First-principles data

| Formula | Space group | System | Functional | Remark | Result | expt. |
|---|---|---|---|---|---|---|
| CdLa3Y2 | P4/mmm | - | r2SCAN meta-GGA | - | average volume per atom 34.1 Å³ per atom | - |
| t-zirconia | - | - | r2SCAN meta-GGA | - | calculated density 6.035 g/cm3; average distance from each atom to its closest neighbor 2.074 angstrom; lattice constant a 3.601 angstrom; average bond length from Zr to its 4 closest atoms 2.074 angstrom | density 6.1 g/cm³ (tetragonal, theoretical density), a = 5.11 Å (tetragonal, face-centred fluorite-type cell) |
| tetragonal BaCuGaGe<sub>2</sub> (barium copper gallium germanide) | I-4m2 | - | r2SCAN meta-GGA | - | average volume per atom 21.1 Å³ per atom | - |
| La4Ga2Si5Ge | C2 | - | vdW-DF2 | - | electronic density of states near the Fermi level (within about 0.4 eV) 0.430 states/eV per atom | - |
| rhombohedral NaLi<sub>2</sub>Sb (sodium lithium antimonide) | R3m | - | HSE06 hybrid DFT | - | lowest zone-center optical phonon frequency (negative if imaginary) 93.69 1/cm | - |
| TaMnRh2 | P4/mmm | - | HSE06 hybrid DFT | doubtful: it relaxed to a cell whose proportions differ from the given one's by over 8% | magnetization M 0.99 μB/atom | - |
| chalcopyrite silver aluminum selenide | - | +2% [100] uniaxial strain | DFT (PBEsol) | - | lowest zone-center optical phonon frequency (negative if imaginary) 23.57 1/cm | - |
| trigonal MoHfSi<sub>2</sub>C<sub>4</sub> | P3m1 | -2% (0001) biaxial strain | r²SCAN+SOC | - | strain-induced change in total energy 12.92 meV atom⁻¹; average in-plane stress (tensile positive) -8.550 GPa | - |
| hexagonal intermetallic Ti<sub>3</sub>Ir<sub>2</sub>NiAl<sub>3</sub> | P-62m | +3% (0001) biaxial strain | r2SCAN meta-GGA | - | electronic density of states near the Fermi level (within about 0.2 eV) 0.359 states/eV per atom; strain-induced change in total energy 26.96 meV atom⁻¹; average in-plane stress (tensile positive) 9.402 GPa | - |
| tetragonal intermetallic Ti<sub>8</sub>Pd | I4/mmm | - | EAM (force field) | doubtful: it relaxed to a cell whose proportions differ from the given one's by over 8% | average volume per atom 17.6 Å³ per atom | - |
| rhombohedral LuCoH<sub>6</sub> (lutetium cobalt hydride) | R-3m | using the LaCoH<sub>6</sub> cell parameters | r2SCAN meta-GGA | without LO-TO splitting | highest phonon wavenumber at q = 0 (without LO–TO splitting) 1954 1/cm | - |
| tetragonal Sr<sub>2</sub>TiSnO<sub>6</sub> (strontium titanium tin oxide) | I4/m | - | DFT (PBEsol) | - | enthalpy of formation -2.78 eV per atom | - |